Relaxed structures from a DFT study of the reaction O-H* + O-TiF3* → (O)2TiF2* + HF (later ligand exchange; following O-H* + TiF4 → O-TiF3* + HF; the grafted Ti is bonded to one O and one OH of the surface) on hydroxylated anatase TiO2(001), with 4.7 terminal OH per nm²

They can include metastable forms and reference structures, such as a clean host or a free molecule. Learned potentials proposed many of the starting structures, and made any amorphous part.

A slab (F2H10O78Ti37), relaxed in r2SCAN+rVV10 with the first 63 atoms held:
127
Lattice="11.3252 0 0 0 11.3252 0 0 0 27.5" pbc="T T F"
H 8.209 0.358 6
H 1.219 0.565 6.51
H 5.074 3.08 6.616
O 7.602 0.597 6.709
H 11.316 2.146 6.725
O 0.296 0.587 6.818
O 3.492 0.589 6.821
H 3.692 1.567 6.768
H 7.426 2.144 6.76
O 11.254 3.138 6.788
O 4.137 3.077 6.883
O 7.269 3.125 6.881
O 0.017 5.879 7.621
O 3.733 5.895 7.627
O 7.56 5.909 7.598
O 11.28 9.149 7.622
O 3.805 9.166 7.598
O 7.571 9.197 7.658
Ti 11.31 4.165 8.206
Ti 3.755 10.856 8.22
Ti 7.536 10.867 8.233
Ti 3.772 4.221 8.28
Ti 7.527 4.213 8.252
Ti 11.322 10.812 8.269
Ti -0.001 7.499 8.414
Ti 3.772 7.538 8.405
Ti 7.549 7.511 8.417
O 9.453 11.131 8.65
O 5.666 11.151 8.643
O 1.91 3.917 8.657
O 9.411 4.004 8.693
O 5.644 4.198 8.778
O 5.663 7.532 8.775
O 9.434 7.519 8.785
O 1.884 7.566 8.78
O 1.871 10.9 8.752
O 3.765 3.738 10.233
O 7.541 3.722 10.218
O 11.323 3.737 10.187
O 7.551 11.246 10.197
O 11.315 11.25 10.237
O 3.781 11.277 10.204
O 3.774 7.502 10.328
O 7.546 7.479 10.333
O 11.324 7.494 10.337
Ti 1.874 3.714 10.639
Ti 9.431 3.734 10.633
Ti 5.655 11.305 10.639
Ti 9.438 11.298 10.65
Ti 5.659 3.75 10.664
Ti 1.887 7.501 10.727
Ti 5.658 7.518 10.728
Ti 9.437 7.51 10.728
Ti 1.89 11.271 10.658
O 1.876 1.839 11.058
O 5.665 1.846 11.06
O 9.434 1.844 11.06
O 1.883 5.615 11.093
O 5.657 5.632 11.125
O 9.435 5.617 11.103
O 1.894 9.389 11.119
O 5.66 9.404 11.093
O 9.427 9.398 11.096
O 5.64 11.294 12.618
O 9.444 11.292 12.63
O 1.877 3.725 12.675
O 5.67 3.728 12.691
O 9.423 3.727 12.681
O 1.888 7.509 12.676
O 5.654 7.518 12.699
O 9.434 7.507 12.69
O 1.883 11.292 12.651
Ti 1.883 9.413 13.037
Ti 5.646 9.415 13.025
Ti 9.438 9.412 13.023
Ti 5.646 1.839 13.096
Ti 1.88 1.855 13.106
Ti 9.429 1.854 13.096
Ti 1.886 5.608 13.104
Ti 5.666 5.593 13.12
Ti 9.437 5.593 13.124
O 3.765 9.425 13.431
O 7.543 9.428 13.402
O 11.322 9.397 13.426
O 3.763 1.845 13.541
O 7.548 1.808 13.511
O 11.314 1.825 13.533
O 3.787 5.626 13.54
O 11.319 5.613 13.549
O 7.541 5.645 13.568
O 5.669 1.539 15.019
O 1.901 5.983 15.011
O 1.878 9.401 14.994
O 5.659 9.44 14.971
O 9.43 9.404 14.967
O 1.863 1.643 15.067
O 9.424 1.625 15.058
O 5.653 5.742 15.137
O 9.434 5.797 15.094
Ti 7.543 9.398 15.309
Ti 11.318 9.395 15.344
Ti 3.768 9.426 15.353
Ti 3.774 1.419 15.532
Ti 7.536 1.367 15.482
Ti 11.322 1.407 15.509
Ti 0.012 6.077 15.525
Ti 3.78 6.086 15.503
Ti 7.556 6.047 15.55
O 7.529 7.744 16.072
O 3.814 7.763 16.112
O 11.292 7.776 16.143
O 7.573 11.025 16.116
O 11.292 11.061 16.115
O 3.752 11.042 16.156
O 3.858 2.476 16.919
O 0.226 5.046 16.942
O 7.463 2.379 16.973
O 11.279 2.502 16.979
H 3.776 3.465 17.022
H 0.165 4.049 16.992
O 3.479 5.013 16.971
O 7.621 5.15 17.126
H 2.579 5.071 17.333
H 10.648 2.439 17.712
Ti 7.722 3.691 18.136
F 9.37 3.434 18.79
F 6.505 3.703 19.408

A slab (F2H10O78Ti37), relaxed in r2SCAN+rVV10 with the first 63 atoms held:
127
Lattice="11.3252 0 0 0 11.3252 0 0 0 27.5" pbc="T T F"
H 8.209 0.358 6
H 1.219 0.565 6.51
H 5.074 3.08 6.616
O 7.602 0.597 6.709
H 11.316 2.146 6.725
O 0.296 0.587 6.818
O 3.492 0.589 6.821
H 3.692 1.567 6.768
H 7.426 2.144 6.76
O 11.254 3.138 6.788
O 4.137 3.077 6.883
O 7.269 3.125 6.881
O 0.017 5.879 7.621
O 3.733 5.895 7.627
O 7.56 5.909 7.598
O 11.28 9.149 7.622
O 3.805 9.166 7.598
O 7.571 9.197 7.658
Ti 11.31 4.165 8.206
Ti 3.755 10.856 8.22
Ti 7.536 10.867 8.233
Ti 3.772 4.221 8.28
Ti 7.527 4.213 8.252
Ti 11.322 10.812 8.269
Ti -0.001 7.499 8.414
Ti 3.772 7.538 8.405
Ti 7.549 7.511 8.417
O 9.453 11.131 8.65
O 5.666 11.151 8.643
O 1.91 3.917 8.657
O 9.411 4.004 8.693
O 5.644 4.198 8.778
O 5.663 7.532 8.775
O 9.434 7.519 8.785
O 1.884 7.566 8.78
O 1.871 10.9 8.752
O 3.765 3.738 10.233
O 7.541 3.722 10.218
O 11.323 3.737 10.187
O 7.551 11.246 10.197
O 11.315 11.25 10.237
O 3.781 11.277 10.204
O 3.774 7.502 10.328
O 7.546 7.479 10.333
O 11.324 7.494 10.337
Ti 1.874 3.714 10.639
Ti 9.431 3.734 10.633
Ti 5.655 11.305 10.639
Ti 9.438 11.298 10.65
Ti 5.659 3.75 10.664
Ti 1.887 7.501 10.727
Ti 5.658 7.518 10.728
Ti 9.437 7.51 10.728
Ti 1.89 11.271 10.658
O 1.876 1.839 11.058
O 5.665 1.846 11.06
O 9.434 1.844 11.06
O 1.883 5.615 11.093
O 5.657 5.632 11.125
O 9.435 5.617 11.103
O 1.894 9.389 11.119
O 5.66 9.404 11.093
O 9.427 9.398 11.096
O 1.89 11.286 12.64
O 5.655 11.298 12.626
O 9.437 11.293 12.626
O 1.878 3.726 12.674
O 5.665 3.737 12.692
O 9.431 3.732 12.681
O 1.885 7.5 12.693
O 5.638 7.523 12.689
O 9.442 7.511 12.689
Ti 1.881 9.406 13.037
Ti 5.648 9.422 13.023
Ti 9.439 9.414 13.023
Ti 1.889 1.838 13.106
Ti 5.667 1.851 13.102
Ti 9.442 1.851 13.099
Ti 1.876 5.587 13.114
Ti 5.649 5.605 13.115
Ti 9.431 5.591 13.114
O 7.542 9.435 13.404
O 11.323 9.443 13.426
O 3.766 9.453 13.432
O 7.554 1.837 13.52
O 11.324 1.848 13.531
O 3.785 1.857 13.535
O 7.541 5.662 13.542
O 3.761 5.635 13.561
O 11.316 5.64 13.555
O 1.893 1.518 15.015
O 5.686 1.578 15.041
O 9.428 1.555 15.031
O 1.881 9.354 14.993
O 5.655 9.365 14.973
O 9.43 9.385 14.967
O 1.872 5.78 15.101
O 5.652 5.814 15.086
O 9.423 5.772 15.101
Ti 3.768 9.406 15.347
Ti 7.544 9.396 15.31
Ti 11.318 9.394 15.346
Ti 0.008 1.377 15.509
Ti 3.779 1.398 15.511
Ti 7.558 1.375 15.499
Ti 11.32 6.04 15.537
Ti 3.77 6.052 15.539
Ti 7.537 6.07 15.515
O 3.759 7.715 16.119
O 7.556 7.748 16.091
O 11.285 7.715 16.112
O 3.788 11.009 16.142
O 7.542 11.02 16.111
O 11.313 10.995 16.152
O 0.037 2.438 16.891
O 3.779 2.462 16.892
O 7.614 2.368 17.009
H 0.106 3.427 17.002
H 3.78 3.446 17.047
O 3.801 5.019 17.066
O 11.32 4.999 17.053
O 7.473 5.147 17.075
H 10.662 5.054 17.762
H 3.574 5.377 17.93
Ti 7.716 3.747 18.127
F 9.351 3.962 18.823
F 6.467 3.683 19.374

A slab (F2H10O78Ti37), relaxed in r2SCAN+rVV10 with the first 63 atoms held:
127
Lattice="11.3252 0 0 0 11.3252 0 0 0 27.5" pbc="T T F"
H 8.209 0.358 6
H 1.219 0.565 6.51
H 5.074 3.08 6.616
O 7.602 0.597 6.709
H 11.316 2.146 6.725
O 0.296 0.587 6.818
O 3.492 0.589 6.821
H 3.692 1.567 6.768
H 7.426 2.144 6.76
O 11.254 3.138 6.788
O 4.137 3.077 6.883
O 7.269 3.125 6.881
O 0.017 5.879 7.621
O 3.733 5.895 7.627
O 7.56 5.909 7.598
O 11.28 9.149 7.622
O 3.805 9.166 7.598
O 7.571 9.197 7.658
Ti 11.31 4.165 8.206
Ti 3.755 10.856 8.22
Ti 7.536 10.867 8.233
Ti 3.772 4.221 8.28
Ti 7.527 4.213 8.252
Ti 11.322 10.812 8.269
Ti -0.001 7.499 8.414
Ti 3.772 7.538 8.405
Ti 7.549 7.511 8.417
O 9.453 11.131 8.65
O 5.666 11.151 8.643
O 1.91 3.917 8.657
O 9.411 4.004 8.693
O 5.644 4.198 8.778
O 5.663 7.532 8.775
O 9.434 7.519 8.785
O 1.884 7.566 8.78
O 1.871 10.9 8.752
O 3.765 3.738 10.233
O 7.541 3.722 10.218
O 11.323 3.737 10.187
O 7.551 11.246 10.197
O 11.315 11.25 10.237
O 3.781 11.277 10.204
O 3.774 7.502 10.328
O 7.546 7.479 10.333
O 11.324 7.494 10.337
Ti 1.874 3.714 10.639
Ti 9.431 3.734 10.633
Ti 5.655 11.305 10.639
Ti 9.438 11.298 10.65
Ti 5.659 3.75 10.664
Ti 1.887 7.501 10.727
Ti 5.658 7.518 10.728
Ti 9.437 7.51 10.728
Ti 1.89 11.271 10.658
O 1.876 1.839 11.058
O 5.665 1.846 11.06
O 9.434 1.844 11.06
O 1.883 5.615 11.093
O 5.657 5.632 11.125
O 9.435 5.617 11.103
O 1.894 9.389 11.119
O 5.66 9.404 11.093
O 9.427 9.398 11.096
O 5.632 11.295 12.623
O 9.449 11.293 12.63
O 1.876 3.718 12.672
O 5.664 3.722 12.693
O 9.432 3.718 12.682
O 1.888 7.503 12.683
O 5.66 7.521 12.69
O 9.435 7.511 12.685
O 1.888 11.29 12.652
Ti 1.883 9.408 13.036
Ti 5.649 9.416 13.022
Ti 9.441 9.411 13.022
Ti 5.643 1.849 13.093
Ti 1.874 1.857 13.099
Ti 9.434 1.856 13.097
Ti 1.888 5.605 13.123
Ti 5.667 5.604 13.126
Ti 9.44 5.596 13.117
O 0 9.376 13.426
O 3.767 9.372 13.431
O 7.544 9.413 13.402
O 3.758 1.816 13.54
O 7.543 1.787 13.514
O 11.32 1.805 13.543
O 7.551 5.614 13.543
O 3.783 5.593 13.561
O 11.32 5.597 13.551
O 5.652 1.635 15.048
O 1.888 5.952 15.032
O 1.883 9.473 14.995
O 5.658 9.483 14.971
O 9.433 9.47 14.967
O 1.876 1.714 15.091
O 9.424 1.68 15.07
O 5.686 5.886 15.075
O 9.424 5.897 15.057
Ti 3.772 9.414 15.345
Ti 7.546 9.435 15.309
Ti 11.32 9.424 15.346
Ti 3.761 1.431 15.525
Ti 7.536 1.409 15.483
Ti 11.32 1.443 15.532
Ti 0.004 6.102 15.523
Ti 3.774 6.085 15.529
Ti 7.556 6.11 15.52
O 3.795 7.809 16.135
O 7.547 7.804 16.09
O 11.303 7.821 16.139
O 3.772 11.101 16.126
O 7.554 11.074 16.113
O 11.298 11.104 16.123
O 3.753 5.042 16.927
O 0.034 5.068 16.926
O 7.466 2.399 16.998
O 3.83 2.479 17.041
O 11.278 2.507 17.029
H 0.081 4.076 17.026
H 3.752 4.055 17.058
O 7.609 5.177 17.073
H 10.671 2.401 17.775
H 4.204 2.154 17.867
Ti 7.68 3.747 18.122
F 9.285 3.503 18.873
F 6.355 3.716 19.296

A slab (F2H10O78Ti37), relaxed in r2SCAN+rVV10 with the first 63 atoms held:
127
Lattice="11.3252 0 0 0 11.3252 0 0 0 27.5" pbc="T T F"
H 8.209 0.358 6
H 1.219 0.565 6.51
H 5.074 3.08 6.616
O 7.602 0.597 6.709
H 11.316 2.146 6.725
O 0.296 0.587 6.818
O 3.492 0.589 6.821
H 3.692 1.567 6.768
H 7.426 2.144 6.76
O 11.254 3.138 6.788
O 4.137 3.077 6.883
O 7.269 3.125 6.881
O 0.017 5.879 7.621
O 3.733 5.895 7.627
O 7.56 5.909 7.598
O 11.28 9.149 7.622
O 3.805 9.166 7.598
O 7.571 9.197 7.658
Ti 11.31 4.165 8.206
Ti 3.755 10.856 8.22
Ti 7.536 10.867 8.233
Ti 3.772 4.221 8.28
Ti 7.527 4.213 8.252
Ti 11.322 10.812 8.269
Ti -0.001 7.499 8.414
Ti 3.772 7.538 8.405
Ti 7.549 7.511 8.417
O 9.453 11.131 8.65
O 5.666 11.151 8.643
O 1.91 3.917 8.657
O 9.411 4.004 8.693
O 5.644 4.198 8.778
O 5.663 7.532 8.775
O 9.434 7.519 8.785
O 1.884 7.566 8.78
O 1.871 10.9 8.752
O 3.765 3.738 10.233
O 7.541 3.722 10.218
O 11.323 3.737 10.187
O 7.551 11.246 10.197
O 11.315 11.25 10.237
O 3.781 11.277 10.204
O 3.774 7.502 10.328
O 7.546 7.479 10.333
O 11.324 7.494 10.337
Ti 1.874 3.714 10.639
Ti 9.431 3.734 10.633
Ti 5.655 11.305 10.639
Ti 9.438 11.298 10.65
Ti 5.659 3.75 10.664
Ti 1.887 7.501 10.727
Ti 5.658 7.518 10.728
Ti 9.437 7.51 10.728
Ti 1.89 11.271 10.658
O 1.876 1.839 11.058
O 5.665 1.846 11.06
O 9.434 1.844 11.06
O 1.883 5.615 11.093
O 5.657 5.632 11.125
O 9.435 5.617 11.103
O 1.894 9.389 11.119
O 5.66 9.404 11.093
O 9.427 9.398 11.096
O 5.64 11.294 12.618
O 9.444 11.291 12.631
O 1.877 3.726 12.674
O 5.669 3.728 12.691
O 9.423 3.727 12.681
O 1.888 7.508 12.678
O 5.654 7.518 12.699
O 9.434 7.506 12.689
O 1.882 11.291 12.651
Ti 1.883 9.412 13.037
Ti 5.646 9.415 13.024
Ti 9.438 9.411 13.023
Ti 5.646 1.839 13.095
Ti 1.879 1.854 13.105
Ti 9.429 1.855 13.095
Ti 1.885 5.606 13.107
Ti 5.666 5.592 13.121
Ti 9.437 5.593 13.125
O 3.765 9.425 13.43
O 7.543 9.426 13.403
O 11.322 9.396 13.425
O 3.763 1.841 13.537
O 7.547 1.806 13.508
O 11.314 1.821 13.529
O 3.787 5.625 13.542
O 7.541 5.642 13.57
O 11.319 5.612 13.553
O 5.669 1.559 15.02
O 1.902 5.973 15.018
O 1.878 9.412 14.994
O 5.658 9.447 14.971
O 9.43 9.409 14.967
O 9.423 1.646 15.058
O 1.862 1.661 15.066
O 5.654 5.754 15.136
O 9.433 5.812 15.093
Ti 7.542 9.405 15.309
Ti 11.317 9.402 15.343
Ti 3.768 9.435 15.351
Ti 3.773 1.43 15.531
Ti 7.536 1.378 15.481
Ti 11.321 1.418 15.509
Ti 0.011 6.083 15.528
Ti 3.781 6.093 15.505
Ti 7.556 6.056 15.55
O 3.808 7.771 16.11
O 7.527 7.752 16.075
O 11.297 7.784 16.143
O 7.573 11.036 16.11
O 11.29 11.072 16.109
O 3.752 11.053 16.152
O 3.856 2.486 16.919
O 0.205 5.058 16.949
O 7.462 2.385 16.978
O 11.28 2.509 16.983
H 3.784 3.476 17.024
H 0.157 4.06 17.001
O 3.509 5.027 16.985
O 7.622 5.156 17.123
H 2.627 5.101 17.382
H 10.645 2.443 17.713
Ti 7.72 3.7 18.138
F 9.367 3.442 18.795
F 6.499 3.716 19.406

A slab (F2H10O78Ti37), relaxed in r2SCAN+rVV10 with the first 63 atoms held:
127
Lattice="11.3252 0 0 0 11.3252 0 0 0 27.5" pbc="T T F"
H 8.209 0.358 6
H 1.219 0.565 6.51
H 5.074 3.08 6.616
O 7.602 0.597 6.709
H 11.316 2.146 6.725
O 0.296 0.587 6.818
O 3.492 0.589 6.821
H 3.692 1.567 6.768
H 7.426 2.144 6.76
O 11.254 3.138 6.788
O 4.137 3.077 6.883
O 7.269 3.125 6.881
O 0.017 5.879 7.621
O 3.733 5.895 7.627
O 7.56 5.909 7.598
O 11.28 9.149 7.622
O 3.805 9.166 7.598
O 7.571 9.197 7.658
Ti 11.31 4.165 8.206
Ti 3.755 10.856 8.22
Ti 7.536 10.867 8.233
Ti 3.772 4.221 8.28
Ti 7.527 4.213 8.252
Ti 11.322 10.812 8.269
Ti -0.001 7.499 8.414
Ti 3.772 7.538 8.405
Ti 7.549 7.511 8.417
O 9.453 11.131 8.65
O 5.666 11.151 8.643
O 1.91 3.917 8.657
O 9.411 4.004 8.693
O 5.644 4.198 8.778
O 5.663 7.532 8.775
O 9.434 7.519 8.785
O 1.884 7.566 8.78
O 1.871 10.9 8.752
O 3.765 3.738 10.233
O 7.541 3.722 10.218
O 11.323 3.737 10.187
O 7.551 11.246 10.197
O 11.315 11.25 10.237
O 3.781 11.277 10.204
O 3.774 7.502 10.328
O 7.546 7.479 10.333
O 11.324 7.494 10.337
Ti 1.874 3.714 10.639
Ti 9.431 3.734 10.633
Ti 5.655 11.305 10.639
Ti 9.438 11.298 10.65
Ti 5.659 3.75 10.664
Ti 1.887 7.501 10.727
Ti 5.658 7.518 10.728
Ti 9.437 7.51 10.728
Ti 1.89 11.271 10.658
O 1.876 1.839 11.058
O 5.665 1.846 11.06
O 9.434 1.844 11.06
O 1.883 5.615 11.093
O 5.657 5.632 11.125
O 9.435 5.617 11.103
O 1.894 9.389 11.119
O 5.66 9.404 11.093
O 9.427 9.398 11.096
O 1.889 11.285 12.64
O 5.654 11.297 12.624
O 9.435 11.294 12.628
O 1.878 3.725 12.673
O 5.662 3.738 12.693
O 9.434 3.732 12.682
O 1.887 7.499 12.695
O 5.64 7.524 12.689
O 9.453 7.513 12.686
Ti 1.885 9.403 13.037
Ti 5.65 9.423 13.023
Ti 9.443 9.416 13.022
Ti 1.881 1.834 13.107
Ti 5.655 1.85 13.101
Ti 9.432 1.853 13.101
Ti 1.885 5.582 13.114
Ti 5.654 5.606 13.118
Ti 9.442 5.594 13.111
O 0.002 9.449 13.428
O 7.547 9.432 13.403
O 3.768 9.451 13.432
O 7.546 1.84 13.521
O 11.316 1.85 13.534
O 3.776 1.855 13.533
O 7.547 5.663 13.533
O 0.003 5.636 13.56
O 3.766 5.637 13.565
O 1.883 1.512 15.015
O 5.674 1.56 15.035
O 9.417 1.572 15.038
O 1.884 9.346 14.995
O 5.66 9.379 14.971
O 9.435 9.373 14.969
O 1.883 5.751 15.117
O 5.664 5.818 15.089
O 9.432 5.81 15.079
Ti 3.773 9.398 15.349
Ti 7.547 9.398 15.31
Ti 11.322 9.397 15.346
Ti 3.768 1.385 15.511
Ti 7.546 1.375 15.498
Ti 11.323 1.386 15.512
Ti 0 6.041 15.542
Ti 3.767 6.042 15.546
Ti 7.55 6.083 15.5
O 3.789 7.712 16.117
O 11.302 7.71 16.113
O 7.55 7.755 16.098
O 3.781 10.999 16.15
O 7.551 11.021 16.111
O 11.308 10.999 16.146
O 0.014 2.449 16.892
O 3.754 2.449 16.889
O 7.535 2.36 17.014
H 0.026 3.436 17.038
H 3.736 3.436 17.035
O 7.56 5.145 17.05
O 3.83 5.003 17.066
O 11.259 5.005 17.065
H 4.368 5.214 17.839
H 10.741 5.241 17.844
Ti 7.525 3.745 18.127
F 8.994 3.822 19.123
F 6.014 3.858 19.058
